| Crystal | System | Method | Remark | Result |
|---|---|---|---|---|
| CH3CH(CH3)OH(ads) → CH3C(CH3)OH(ads) + H(ads) on Ir(111) at a PF3 precoverage of 2.9 nm⁻² | cell cross-section 1.03 nm^2 | RPBE//rev-vdW-DF2 | - | ETS − EIS, with the adsorbed reactant as initial state 0.91 eV; change in transition-state energy from the clean surface, with both energies relative to the gas 0.02 eV |
| SiH3N(CH3)2* → N(CH3)2* + SiH3* on the (100) face of CoSi, Co/Si-terminated, with 3.4 CO nm⁻² preadsorbed | cell cross-section 1.17 nm^2 | harmonic transition-state theory on optB88-vdW//rev-vdW-DF2 | the same calculation in rev-vdW-DF2 missed its lab check on clean surfaces' barriers; an adsorbed state may be short-lived; it may split as it lands; only an estimate, as no saddle converged; may be too fast, as any rise to the separated fragments isn't counted | log10(kf/s⁻¹) at 200 °C 0.6; log10(kf/s⁻¹) at 300 °C 2.9; log10(kf/s⁻¹) at 400 °C 4.5 |
| the reaction Ru(CH3CH(CH2)CH3)F4* → RuF4* + CH3CH(CH2)CH3* on Al/Ru-terminated RuAl(110) | - | harmonic transition-state theory on r2SCAN+rVV10//rev-vdW-DF2 | the same calculation in rev-vdW-DF2 missed its lab check on barriers; the slab's lower magnetic state isn't used | log10(kf/s⁻¹) at 200 °C -4.1; log10(kf/s⁻¹) at 300 °C -1.3; log10(kf/s⁻¹) at 400 °C 0.7 |
| amorphous InGaZnO_x (In/Ga/Zn molar ratio 1/2/1) | Ga atom (bonded to 4 O at 1.79 to 1.92 Å), quenched structure 5, no defects | DFT (r2SCAN) | such values missed their lab check; a learned potential made the glass | ⁷¹Ga quadrupolar coupling constant C_Q -20.2 MHz; electric-field-gradient (EFG) asymmetry η 0.80 |
| In-Ga-O in the amorphous phase (In:Ga at. ratio 2:1) | In atom (bonded to 5 O; to 6 O without the defect; 2.56 Å from the defect) at an O vacancy holding one H (charge +1; as H on metal; the missing O was bonded to 4 In; nearest metals In at 2.2 Å, In at 2.2 Å, In at 2.5 Å, In at 2.6 Å and Ga at 3.6 Å) | HSE06 on r2SCAN geometries | such values missed their lab check, which had only other elements; a learned potential made the glass | indium-115 quadrupolar coupling C_Q 341 MHz |
| amorphous SiO2 of ordinary density, built by bond switching | reaction Si-O + H2 → Si-H + H-O of one molecule with one Si-O bond, at one 1.64 Å bond picked for a low product, with the attacked Si bonded to 4 O, and the leaving O to 2 Si at an angle of 143° to the bond | r2SCAN on r2SCAN+rVV10 geometries | barely checked against measurements; the glass is a bond-switching model; probably about 0.2 eV too low, to judge by coupled cluster on molecules | TS energy (relative to the isolated molecule and bare glass) 2.17 eV; barrier to reaction from the molecule's energetically most favourable state beside the bond 2.21 eV |
| gas-phase dissociative electron attachment e⁻ + Ti(CH2tBu)Cl3 → Ti(CH2tBu)Cl2 + Cl⁻ | - | ωB97M-V//ωB97X-D3(BJ) | not checked against measurements | thermochemical threshold at 0 K 0.47 eV |
| amorphous SiO2 between TiN(001) electrodes with 1.7 more O per nm² | added Ti atom (bonded to 4 O at 1.85 to 2.02 Å and 1 N at 2.05 Å; 2.1 Å into the amorphous SiO2 from the electrode's outer plane) at Ti on Si's site (2.1 Å into the amorphous SiO2 from the electrode's outer plane) in a stack | r2SCAN ΔSCF | atoms' shifts narrowly missed their lab check; one small model of the interface; a final state screened by an electron from the metal, up to 1 eV under the poorly screened one | Ti 2p3/2 XPS peak position in binding energy (EF = 0, calibrated to one measured peak) 456.01 eV; Ti 2p binding energy shift with respect to the average peak position within the electrode without the defect 0.92 eV |